| Compound | Symmetry | Method | Result |
|---|---|---|---|
| AlFeLa2O6 | #225 | DFT (r2SCAN) | formation energy from the elements -3.15 eV/atom |
| BaInO2I | Cmcm | DFT-PBEsol | minimum optical phonon frequency ω_min at the Γ point (imaginary modes negative) 50.19 1/cm |